First-principles data

1. monoclinic HfO2 in P21/c, F on O's site next to Zr on Hf's site, charge 0, spin 1/2, on the O site with 3 Hf at a mean 2.08 Å, about C1 symmetry, nucleus: Hf with 7 O at 2.06 to 2.24 Å, 3.36 Å from the atom with the most spin: HSE06 (remark: hardly checked against measurements for such a metal; the isotropic part lacks core polarization) A$_{iso}$(¹⁷⁷Hf) -8.57 MHz, axial part (A∥ − A$_{iso}$)/2 of the ¹⁷⁷Hf hyperfine tensor 2.03 MHz